crystal, symmetry, experiment, functional, result
Al2Te3, Imm2, Al2Te3 (phase not stated): band gap = 2.4 eV, HSE, calculated band gap 1.77 eV
ScPdSn, F-43m, -, PET-OMAD-S (machine-learned potential), Hill-averaged shear modulus G_H 16.58 GPa; VRH Young's modulus 47.12 GPa; c11 132.9 GPa; c12 82.61 GPa; c44 12.46 GPa; isotropic Poisson ratio (VRH) 0.421